Computed values

Crystal & Symmetry & System & Theory & Remark & Result \\
\hline
copper & Fm$\bar{3}$m & Cu-site Fe at the (111) ESF & RPBE on r2SCAN geometries & not checked against measurements & E$_{seg}$ at the site nearest the fault plane, negative for binding -0.001 eV \\
loss of one O atom from adsorbed COOH to the Mo(321) surface, leaving COH* and O* & - & - & RPBE//rev-vdW-DF2 & not checked against measurements & reaction energy for separately adsorbed reactants and products -0.97 eV \\
amorphous InGaZnO$_4$ with a low mass density of 5.24 g cm⁻³ & - & O atom (bonded to 2 In and 1 Ga; 2.93 Å from the defect) at interstitial H (charge +1; as a hydroxyl; nearest metals Zn at 2.5 Å, Zn at 2.5 Å, In at 2.8 Å, In at 2.8 Å and Ga at 2.9 Å) & HSE06 on r2SCAN geometries & such values missed their lab check; a learned potential made the glass; includes a lasting rearrangement of the glass; the sign means little, as η is near 1 & ¹⁷O quadrupolar coupling constant C_Q 4.81 MHz \\
helium–iodine neutral-atom pair in isolation & - & lowest-energy electronic state found & scalar-relativistic r2SCAN & - & E(HOMO) at a distance of 0.1 Å -2.24 eV; E(HOMO) at a distance of 0.125 Å -2.25 eV; E(HOMO) at a distance of 0.15 Å -2.24 eV; E(HOMO) at a distance of 0.2 Å -2.00 eV; E(HOMO) at a distance of 0.25 Å -2.27 eV; E(HOMO) at a distance of 0.3 Å -2.32 eV \\
Si(100)-(2×1), with one H on each dimer atom & - & reaction Si-H* + Si2Cl6 → Si-Cl* + SiH(SiCl3)Cl2, 1.18 nm² cell, gas at 10 Pa & transition-state theory on HSE06-D3(BJ)//r2SCAN+rVV10 & r2SCAN+rVV10 missed its lab check on sticking probabilities & Arrhenius activation energy E$_a$ with the adsorbed state as initial state, T = 250 °C 1.49 eV; log10 of the first-order rate constant for reaction of the adsorbed species, in s⁻¹, at 250 °C -1.7; log10(k$_{rev}$/s⁻¹) at 250 °C -0.8; log10 of the reactive sticking probability at 250 °C -13.2 \\
elementary step Al(N(CH$_3$)$_2$)Cl$_2$* → Cl* + Al(N(CH$_3$)$_2$)Cl* on the Al termination of RuAl(100) & - & - & rev-vdW-DF2 & this method missed its lab check & energy barrier for the surface reaction from the adsorbed initial state 0.57 eV; transition-state energy referenced to the vapour-phase reactant -2.33 eV \\
otherwise H-covered 4H-SiC(000$\bar{1}$) & - & reaction SiH3* → SiH2* + H* (decomposition of an adsorbed fragment; the group's H moves to a surface C atom that is two bonds from its site) at two neighbouring top atoms (C-SiH3 and bare C), lateral cell area of 0.98 nm² & ωB97M-V//r2SCAN+rVV10 & r2SCAN+rVV10 missed its lab check on barriers & activation energy 0.82 eV; E$_a$,rev 1.31 eV \\
a-SiO$_2$ slab with 4.1 surface OH per nm² & - & reaction O-[C3H9Si]* + MoCp2H2 → O-MoH(C5H5)2* + [C3H9Si]H (MoCp2H2 = bis(cyclopentadienyl)dihydridomolybdenum) at a full inhibitor layer of (dimethylamino)trimethylsilane (bound by SiMe3(NMe2) + H* → SiC3H9* + C2H7N; 2.8 per nm²), 10 Pa gas pressure, 1.45 nm² cell & transition-state theory on optB88-vdW//r2SCAN+rVV10 & not checked against measurements; a spectator ligand has slipped on or left its metal; one patch of a glass that a learned potential made; the slab has a lower form; with estimated vibrations & Arrhenius activation energy E$_a$ with the adsorbed state as initial state, T = 250 °C 3.41 eV; log10 of the first-order rate constant for reaction of the adsorbed species, in s⁻¹, at 250 °C -20.1; log10(k$_{rev}$/s⁻¹) at 250 °C -2.9; log10 of the reactive sticking probability at 250 °C -30.6 \\
amorphous In-Ga-Zn oxide (In:Ga:Zn = 2:1:1) & - & Zn atom (bonded to 4 O; 2.30 Å from the defect) at interstitial H (charge -1; as H on metal; nearest metals In at 1.8 Å, Zn at 1.9 Å, Zn at 1.9 Å, Zn at 2.3 Å and Ga at 3.2 Å) & r2SCAN & such values missed their lab check; a learned potential made the glass; usually not the lowest form at this charge & ⁶⁷Zn quadrupole coupling constant (C_Q) 15.2 MHz; quadrupolar asymmetry 0.51 \\
conversion of surface-bound cyclo[C(CH$_2$CH$_3$)CHCH(O)CHCH] to cyclo[C(CHCH$_3$)CHCH(O)CHCH] by O adatoms, with OH* as co-product, on Ru(10$\bar{1}$1) & - & - & optB88-vdW//rev-vdW-DF2 & the same calculation in rev-vdW-DF2 missed its lab check & activation barrier with respect to the separately adsorbed reactants 1.31 eV \\
monoanion [SbF$_2$(OH)$_4$]⁻ in water solution & - & oct., spin mult. 1 & B3LYP-D4/C-PCM with 12 explicit outer waters & - & ⟨d(Sb–F)⟩ 1.998 Å; average Sb–OH bond length 1.989 Å; H-bond count with outer waters (solute as donor) 4; number of H-bonds accepted by the solute from the outer waters 6 \\
bare W(110) & - & O atom (bonded to C, and to 2 W of the surface) of intact adsorbed CO2, coverage 0.88 per nm² & PBEsol ΔSCF on r2SCAN+rVV10 geometries & not checked against measurements; at best metastable, as a reacted form is lower & ΔE$_B$(O 1s) relative to C-bonded O in CO$_2$ gas with the surface's pre-adsorption work function added -4.97 eV \\
α-alumina & R$\bar{3}$c & W at an interstitial site, charge 0, atom: O with 4 Al at 1.85 to 2.21 Å and 1 W at 2.20 Å, 2.2 Å from the defect & PBEsol ΔSCF on r2SCAN geometries & such values missed their lab check & ΔBE(O 1s) vs. defect-free bulk -0.29 eV \\
germanium (100) surface (2×1) whose dimers each carry one hydrogen atom and one OH group, with all the groups on the same side of the row & - & B atom (in BCl2; bonded to 2 Cl, and to O of the surface) of the adsorbed product of the step O-H* + BCl3 → O-BCl2* + HCl, at a coverage of 0.78/nm² & r2SCAN ΔSCF on r2SCAN+rVV10 geometries & its lab check passed, but had no case like this; the product may have lower forms; less sure, as electrons probably drifted into a level that the hole pulls down & boron 1s ionisation energy referred to the adsorbate-free surface's vacuum level after calibration against a single measured line 197.27 eV \\
the gas-phase dissociative electron attachment e⁻ + SiF3(acac) → SiF2(acac)⁻ + F & - & acac: acetylacetonato & r2SCAN-D4//ωB97X-D3(BJ) & not checked against measurements & 0 K thermochemical limit for the reaction 4.72 eV \\
clean ($\bar{1}$11) facet of m-HfO$_2$ & - & reaction Hf* + Hhfac(g) → Hf(hfac)* + H* (on O) at a top Hf atom (originally bonded to 6 O), A = 1.31 nm² per surface cell & RPBE//r2SCAN+rVV10 & not checked against measurements & reaction energy of the ligand's uptake -0.86 eV \\